First-principles data

B2GP-PLYP-D3(BJ)//ωB97X-D3(BJ) run on CO⁺ + N + 2e⁻ channel in electron ionization of gaseous NCO, parent molecule: the neutral radical of the isocyanato ligand (remark: not checked against measurements) finished: thermochemical threshold energy at 0 K = 16.44 eV
scalar-relativistic r2SCAN run on free pair of neutral vanadium and indium atoms, different orbitals for different spins, lowest state found finished: expectation value of S² (1.2 Å apart) = 12.01, expectation value of S² (1.3 Å apart) = 6.44, expectation value of S² (1.4 Å apart) = 6.38, expectation value of S² (1.5 Å apart) = 6.35, expectation value of S² (1.6 Å apart) = 6.35, expectation value of S² (1.8 Å apart) = 12
HSE06-D3(BJ)//r2SCAN+rVV10 run on F-covered amorphous HfO2 (6.7 F atoms/nm²), ligand transfer F* + AlCl(CH3)2 → CH3* + AlFCl(CH3), which hands CH3 to a top Hf atom (originally bonded to 5 F and 1 O), in-plane supercell area: 1.19 nm2 (remark: not checked against measurements; one patch of a glass that a learned potential made; the surface is metastable, as it has a lower form) finished: adsorption energy before reaction (negative if bound) = -2.06 eV, reaction energy (from the separated reactants to the separated products) = 0.32 eV, reaction energy (from the separated reactants to the adsorbed products, before desorption) = -1.43 eV, desorption energy of the gaseous product = 1.75 eV
r2SCAN ΔSCF on r2SCAN+rVV10 geometries run on amorphous SiO2 with 4.1 OH per nm², surface Si atom (bonded to 3 O, and to F of the adsorbate; 1.2 Å below the adsorbate-free surface's top heavy atom) beside reacted BF3 (split into BF2 (on O) and F (on Si)), coverage 0.69 per nm² (remark: its lab check passed, but had no case like this; one small patch, and a learned potential made the glass; the surface is metastable, as it has a lower form; other products may be lower) finished: core-level Si 2p3/2 binding energy (from the vacuum level of the adsorbate-free surface, calibrated to one measured line) = 109.65 eV, core-level Si 2p3/2 binding-energy shift (relative to the substrate's own line) = 0.79 eV, initial-state part of the Si 2p3/2 shift (relative to the substrate's own line) = 0.38 eV, final-state (screening) part of the Si 2p3/2 shift (relative to the substrate's own line) = 0.41 eV
LAK on r2SCAN geometries run on amorphous In-Ga-Zn-O (In:Ga:Zn = 5:1:6), Zn atom (neighbours O at 1.92, 1.94, 1.97 and 2.03 Å; nearest metal Zn at 2.89 Å; 2.39 Å from the defect) at interstitial H (charge +1; as a hydroxyl; nearest metals Zn at 2.4 Å, Zn at 2.6 Å, In at 2.7 Å, In at 2.9 Å and Zn at 3.0 Å) (remark: such values missed their lab check; a learned potential made the glass) finished: quadrupole coupling C_Q of ⁶⁷Zn = 13.5 MHz, field-gradient asymmetry η = 0.75
r2SCAN with spin–orbit coupling + Boltzmann transport with a constant relaxation time run on Lu2Ir3Si5 [Ibam], r2SCAN structure, axes c < a < b (remark: the same calculation in r2SCAN missed its lab check on Hall coefficients for a constant mean free path) finished: ordinary weak-field Hall coefficient at 295 K (negative if electron-like) (field along a) = 16.5 ×10⁻¹⁰ m³/C, ordinary weak-field Hall coefficient at 295 K (negative if electron-like) (field along b) = 0.526 ×10⁻¹⁰ m³/C, ordinary weak-field Hall coefficient at 295 K (negative if electron-like) (field along c) = 7.45 ×10⁻¹⁰ m³/C, ordinary weak-field Hall coefficient at 295 K (negative if electron-like) (averaged over directions) = 8.15 ×10⁻¹⁰ m³/C
ωB97M-V without VV10//ωB97X-D3(BJ) run on gaseous MoMeCl, name: chloro(methyl)molybdenum finished: dipole moment = 3.44 D
scalar-relativistic PBE0 run on free pair of neutral cadmium and tin atoms, lowest-lying state found, central collision (b = 0), energy in the centre-of-mass frame (remark: not checked against measurements) finished: distance of closest approach (at 1000 eV) = 0.720 Å, distance of closest approach (at 3000 eV) = 0.521 Å